[DFT (r2SCAN)] ZrNb₃V₈ intermetallic (No. 156), neutral vacant Nb site (next to 3 Nb, 12 V and 1 Zr), supercell of 36 atoms: mean outward shift of the defect site's first shell of neighbours = 0.046 Å, largest shift of a host atom = 0.100 Å
[DFT-PBEsol] SrRh2Ga2 (I4/mmm): density of states within about 0.4 eV of the Fermi level = 0.356 states/eV per atom